DFT results

HSE06+D3(BJ)//r²SCAN+rVV10 predicts that a single Ru adatom on fluorinated α-Al2O3(0001), with 15.3 bridging F per nm² (unreacted with the surface) (remark: the same calculation in r2SCAN+rVV10 missed its lab check) has an adatom adsorption energy vs. free atom, sign chosen so that positive means bound of 0.31 eV.